Crystal & Case & Method & Length of the new O-Zn bond in the product [Å] \\
\hline
ZnF2(110) & ligand transfer F* + Sn(acac)2 → acac* + SnF(acac), which hands acac to a top Zn atom (originally bonded to 5 F), 1.65 nm^2 surface supercell & r2SCAN+rVV10 & 1.93 \\